Computed values

## tetragonal CoNi2CuN (space group No. 123)
DFT-r2SCAN results
calculated band gap: 0.00 eV

## triclinic C16H16CuO4 (space group No. 2)
DFT-HSE06 results
calculated band gap: 3.44 eV

## PtSi3As2 (space group P1)
DFT-HSE06 results
calculated band gap: 0.77 eV

## tetragonal WMo6Cr (space group No. 123)
DFT-r2SCAN results
calculated band gap: 0.00 eV

## monoclinic Bi4MnSe7 (space group No. 8)
DFT-HSE06 results
calculated band gap: 1.31 eV

## Li4Ba3As4 (space group Immm)
DFT-HSE06 results
calculated band gap: 0.53 eV

## monoclinic BaPt2In3 (space group No. 12)
DFT-r2SCAN results
calculated band gap: 0.00 eV

## Ac2NCl3 (space group Ibam)
DFT-HSE06 results
calculated band gap: 4.27 eV